DFT results

## Sn3S5Se (P3m1), Cl substituting for S (site 1 of 5), 1 in 20
LDA results
theoretical max. energy gap near EF: 0.395 eV
theoretical E_LUMO − E_HOMO: 0.000 eV

## Ta3TiSi8 (C222), neutral Ta vacancy (10-fold site), 24-atom cell
r²SCAN results
DOS within ~0.4 eV of EF: 0.258 states/eV per atom

## Co₂CaAs₂ (I4/mmm), neutral missing calcium atom, 25-atom supercell, referenced to the pure elements
r²SCAN results
remark: doubtful: it includes the strain energy of another functional's geometry
formation enthalpy: 3.19 eV

## Ta₂HfC₃(101̄0) (P3̄m1), slab thickness = 5.5 Å
GGA-PBEsol results
mean distance to the closest neighbouring atom: 2.038 Å
slab thickness d between the centres of the outermost atoms: 4.326 Å
shortest interatomic distance: 1.983 Å

## α-cristobalite-like CO₂(101), slab thickness = 9.9 Å
HSE03 results
theoretical smallest valence-to-conduction band gap at the same k-point: 6.369 eV

## AlInSeTe (P3m1), atomically thin sheet, layer count 2
optB88-vdW results
remark: doubtful
electron affinity: 4.39 eV

## Mg2Zn2SiGeS8 (C2/m)
GGA-PBEsol results
theoretical E_LUMO − E_HOMO: 0.000 eV

## CoS₂(001) (Pa3̄), slab thickness = 8.1 Å
GGA-PBE results
remark: doubtful: it includes the strain energy of another functional's geometry
surface energy: 0.59 J/m²